Simulation summary

Boltzmann equation in r2SCAN+U gives CaNiCrO(PO<sub>4</sub>)<sub>2</sub> (space group Pnma) a relative contribution of phonon coherences to the lattice thermal conductivity at 300 K (BTE, r2SCAN+U) of 26.76 % and a mean relative phonon linewidth at 300 K (r2SCAN+U) of 3.1 %. r2SCAN predicts that Th<sub>7</sub>Ir<sub>3</sub> (space group P6<sub>3</sub>mc) has a shear modulus of 28 GPa and an E of 74 GPa. r2SCAN gives Y<sub>4</sub>AsS<sub>2</sub> (space group Cmcm) a mass density of 4.99 g/cm³, an energy relative to the most stable decomposition products of 64 meV/atom, a cohesive energy per atom of 5.38 eV atom⁻¹ and a density of states at the Fermi level of 0.58 per eV per atom. r2SCAN gives Tm<sub>2</sub>Sc<sub>3</sub>S<sub>6</sub> (space group C2/m) an atomic volume of 20.1 A^3/atom.